First-principles data

Crystal	Symmetry	Method	Mean atomic volume [Å^3/atom]
AgIn	P-3m1	MACE-MPA-0 (machine-learned potential)	22